| Crystal | Space group | Method | Result | expt. |
|---|---|---|---|---|
| CaMg2SbN | P4/mmm | r2SCAN | avg. Bader charge (Ca) 1.37 e; avg. Bader charge (Mg) 1.64 e; avg. Bader charge (Sb) -2.26 e; avg. Bader charge (N) -2.39 e | - |
| RbB3O5 | P212121 | r2SCAN | calculated bandgap energy 6.24 eV | - |
| Al2PuBr8 | C2/c | r²SCAN+rVV10 | magnetic moment per atom 0.55 μB/atom | - |
| NdTe2 | P4/nmm, tetragonal | r²SCAN+rVV10 | reflectance at 450 nm 37 %; reflectance at 550 nm 25 %; reflectance at 633 nm 27 %; reflectance at 650 nm 28 % | - |
| YSc2MgO | P4/mmm | r2SCAN | free-carrier plasma frequency 2.94 eV; v_F,rms 3.41 ×10⁵ m/s; electrical resistivity times electron MFP 19.8 ×10⁻¹⁶ Ω m²; lowest plasma frequency ω_p 2.87 eV; largest principal plasma frequency 3.07 eV; resistivity × MFP along the best axis 18.7 ×10⁻¹⁶ Ω m² | - |
| In3SnBi4 | C2/m, monoclinic | r²SCAN+rVV10 | closest In–Bi contact distance 3.08 Å; closest In–Sn contact distance 3.20 Å | - |
| fluorite-type YbH2 | - | r2SCAN | logarithmic derivative of the magnetic moment with respect to volume -2.86; K 56.9 GPa | YbH2 (orthorhombic Pnma): bulk modulus = 40.2 GPa (Murnaghan equation of state, high-pressure XRD) |
| TlNiMo2O8 | P-3m1 | r²SCAN+U | formation energy relative to the convex hull 94 meV/atom; crystal density 5.24 g/cm3; formation energy per atom including spin-orbit coupling -1.575 eV per atom | - |
| Sc2ZrAu6 | C2/m | r2SCAN | lightness (L*) 75; CIE 1976 a* coordinate 1; b* value 2; C*_ab 2 | - |
| Y3ScC2Te2 | P3m1, trigonal | r2SCAN | average volume per atom 21.4 Å³ per atom | - |
| V2NiPd | P4/mmm, tetragonal | r2SCAN | lightness (L*) 81; CIE 1976 a* coordinate 1; b* value -2; C*_ab 2 | - |
| CdHf(BO3)2 | R-3, rhombohedral | r2SCAN | ΔE_f -2.74 eV per atom | - |